{"formula": "Al3BC3", "sg": "P63/mmc", "xc": "HSE06+D3", "calculated E_g^dir [eV]": 3.24, "D_calc [g cm⁻³]": 2.74, "energy relative to competing phases [meV per atom]": 24, "experiment": "Al3BC3 (phase not stated): density = 2.58 g/cm³ (ceramic)"}
{"formula": "PbBi6O8(SO4)3", "sg": "P-1", "xc": "HSE06 hybrid DFT", "calculated E_g^dir [eV]": 2.11}
{"formula": "LiTaTeO6", "sg": "R3", "xc": "HSE06 hybrid DFT", "calculated E_g^dir [eV]": 4.47, "calculated E_g (with SOC) [eV]": 4.23}
{"formula": "KBa2Y(CN2)4", "sg": "P422", "xc": "HSE06 hybrid DFT", "calculated E_g^dir [eV]": 3.31, "calculated E_g (with SOC) [eV]": 3.10}
{"formula": "potassium sodium indium iodide K2Na3In4I9", "sg": "I4/mmm", "xc": "r2SCAN+rVV10", "calculated E_g^dir [eV]": 1.48}
{"formula": "strontium cobalt tantalum oxide Sr2CoTaO6", "sg": "P63/mmc", "xc": "HSE06 hybrid DFT", "calculated E_g^dir [eV]": 4.40, "calculated E_g (with SOC) [eV]": 4.29}
{"formula": "LiPaO3", "sg": "Cmcm", "xc": "HSE06 hybrid DFT", "calculated E_g^dir [eV]": 4.48}
{"formula": "potassium titanium oxide KTi2O4", "sg": "Pmmn", "xc": "r2SCAN meta-GGA", "calculated E_g^dir [eV]": 0.35}